We ran r2SCAN meta-GGA on the (011) surface of K3In3Bi2 (space group Cmcm) and found that its surface energy σ is 0.20 J m-2. We ran r2SCAN+rVV10 on the (310) surface of cubic HgCd3S4 (mercury cadmium sulfide) (space group P-43m, #215) (remark: perhaps lowered by a distortion) and found that its surface energy σ is 0.59 J m-2. When the (011) surface of Sc6Te2S (space group P21/c) is calculated with r2SCAN meta-GGA, the surface energy σ is 1.08 J m-2. We ran r2SCAN meta-GGA on the (131) surface of orthorhombic V3C (vanadium carbide) (space group Cmcm, #63) and found that its surface energy σ is 3.05 J m-2.